Simulation summary

At the hybrid DFT (HSE06) level, PbSbSe2I [C2/m] (at 4.5 GPa) shows a longest I bond length in the first coordination shell of 3.118 Å and a relative change in volume ΔV/V0 of -11.88 %.